Formula, Symmetry, Case, Functional, Result
Zr4SSe7, -, sheet, PBE, nearest-neighbor distance averaged over all atoms 2.667 Å; thickness t measured between outermost atomic centres 3.228 Å; cell parameter a 3.787 Å; unit cell dimension b 13.10 Å; average of the 6 shortest interatomic distances from the Zr site 2.688 Å
MnBi2S4, -, sheet, PBE, nearest-neighbor distance averaged over all atoms 2.686 Å; thickness t measured between outermost atomic centres 9.616 Å; cell parameter a 3.943 Å; average of the 3 shortest interatomic distances from the S site 2.680 Å
CaCdF₄, Cmmm, on the lattice of CaZnF4, PBEsol, nearest-neighbor distance averaged over all atoms 2.121 Å; average of the 6 shortest interatomic distances from the Cd site 2.149 Å
Fe, I4/mmm, "+2.4% biaxial strain in the (001) plane, other dimensions held", PBE, nearest-neighbor distance averaged over all atoms 2.475 Å; shortest bond length from Fe to its first coordination sphere 2.475 Å; longest Fe–neighbour distance in the first coordination sphere 2.541 Å
NaLaTi2O6, P4/mmm, "+2% biaxial strain in the (110) plane, other dimensions held", r2SCAN, nearest-neighbor distance averaged over all atoms 2.111 Å; shortest bond length from Na to its first coordination sphere 2.734 Å; longest Na–neighbour distance in the first coordination sphere 2.891 Å
LaYAl₂O₆, I4̄2m, "+3% biaxial strain in the (001) plane, other dimensions held", PBE, nearest-neighbor distance averaged over all atoms 2.040 Å; shortest bond length from Y to its first coordination sphere 2.367 Å; longest Y–neighbour distance in the first coordination sphere 2.367 Å
Co3Au3PdZn, P4mm, on the lattice of Co3Pt3PdZn, PBEsol, nearest-neighbor distance averaged over all atoms 2.605 Å; average of the 12 shortest interatomic distances from the Au site 2.662 Å
ScTaMgAs, Pmmn, on the lattice of ScTaInAs, r2SCAN, nearest-neighbor distance averaged over all atoms 2.628 Å; average of the 6 shortest interatomic distances from the Mg site 2.971 Å
TiHfCN, P4/mmm, "+2% biaxial strain in the (001) plane, other dimensions held", PBE, nearest-neighbor distance averaged over all atoms 2.205 Å; shortest bond length from Hf to its first coordination sphere 2.205 Å; longest Hf–neighbour distance in the first coordination sphere 2.295 Å
TaNbS₈, P422, +2.4% shear strain between [100] and [001], r2SCAN, nearest-neighbor distance averaged over all atoms 2.243 Å; shortest bond length from Nb to its first coordination sphere 2.553 Å; longest Nb–neighbour distance in the first coordination sphere 2.586 Å
PbGeSSe, R3m, on the lattice of PbSnSSe, PBEsol, nearest-neighbor distance averaged over all atoms 2.807 Å; average of the 6 shortest interatomic distances from the Ge site 2.875 Å
MgGaAlO₄, Imma, "+3% biaxial strain in the (001) plane, other dimensions held", PBEsol, nearest-neighbor distance averaged over all atoms 1.970 Å; shortest bond length from Al to its first coordination sphere 1.936 Å; longest Al–neighbour distance in the first coordination sphere 1.984 Å